First-principles data

1. W4Te7S (space group Pm, No. 6): MS-PBEl (remark: doubtful: it includes the strain energy of another functional's geometry) energy of mixing from WTe2 and WS2 in the Pmn21 structure 33.76 meV/atom